First-principles data

A surface Ru atom (bonded to 6 Al and 4 Ru, and to Ga of the adsorbate; level with the adsorbate-free surface's top heavy atom) beside reacted GaCl3 (split into ClGa (on Ru) and 2 × Cl (on Al and Ru)) on bare RuAl (110) substrate (coverage 1.00 per nm²) was studied in PBEsol ΔSCF on r²SCAN+rVV10 geometries (remark: its lab check passed, but had no case like this; its calibration, in a metal, may not carry over; other products may be lower), where its core-level Ru 3d5/2 binding energy (from the Fermi level, calibrated to one measured line) equals 278.68 eV.
Within r²SCAN+rVV10, SiH3(NSi2H6) adsorbed on bare Cu(111) surface (0.88 nm² cell) is found to have a change in the cell's dipole moment on adsorption (positive if its positive end points outward) of 0.36 e Å, a change in work function on adsorption of -0.73 eV, a zero-point correction to the adsorption energy of -0.10 eV and a harmonic entropy of adsorption (250 °C, 1 bar) of -210 J/(mol K).
Within r²SCAN on r²SCAN+rVV10 geometries, a freestanding HfO2 membrane with (100) faces and 6 cation layers, derived from the polar oIII polymorph (Pca2_1) (polar axis c, at +1.5% biaxial strain, bare) (remark: not checked against measurements) is found to have an energy of the equally strained crystal that it was cut from relative to the bulk monoclinic (P21/c) phase without strain of 76.3 meV per cation.
SiH3 adsorbed on the Si-terminated Mo3Si(110) surface was studied in r²SCAN+rVV10//rev-vdW-DF2 (remark: the same calculation in rev-vdW-DF2 missed its lab check), where its formation energy (against SiH4(g) and H2(g)) equals -1.31 eV.
Within r²SCAN+rVV10, the reaction NH3(g) + CH3* → NH2* + CH4(g) (exchange with a surface group; the molecule's H atom bonds to the surface group's C atom, and the rest of the molecule stays on the surface) at a surface Ga atom on (0001)-oriented GaN with an otherwise H-terminated surface and one Al in place of the nearest top atom of the same kind that is not bound to the reacting site (H on three top atoms in four, a neighbouring Ga bears H, 1.05 nm² cell) (remark: not checked against measurements; includes a rearrangement after desorption) is found to have a desorption energy of the gaseous product of -0.14 eV.
the reaction MoHCp(CO)3* + H* → MoCp(CO)3* + H2* on Mo(110) was studied in r²SCAN+rVV10//rev-vdW-DF2 (remark: this method puts whole depositions too far uphill), where its reaction energy (each species adsorbed separately) equals -0.07 eV.
The reaction CH3* + H* → CH4(g) (recombinative desorption) at two top atoms that surface each other across a trough (Ga-CH3 and N-H) on otherwise clean GaN(10-10) surface (1.32 nm² cell) was studied in transition-state theory on ωB97M-V//r²SCAN+rVV10 (remark: r2SCAN+rVV10 missed its lab check on barriers), where its log10 of the rate constant of crossing the barrier in s⁻¹ (700 °C) equals 4.7, its log10 of the rate constant of crossing the barrier in s⁻¹ (900 °C) equals 6.1 and its log10 of the rate constant of crossing the barrier in s⁻¹ (1100 °C) equals 7.2.
adsorbed SiF4 on clean Pnma NiSi(010), with b the shortest cell edge (coverage 0.89 per nm², intact) was studied in r²SCAN+rVV10 (remark: not checked against measurements; the thin slab distorts; the surface is metastable, as it has a lower form; at best metastable, as a reacted form is lower in r2SCAN+rVV10), where its adsorption energy (negative if bound) equals -0.28 eV.